DFT results

ordered In0.5Ga0.5Te [P-6m2]; PBE+D4; V/N 32.5 Å³/atom
ordered Sb2Se0.5Te2.5 [C2/m], -1.5% uniaxial strain along [100]; PW91; V/N 33.1 Å³/atom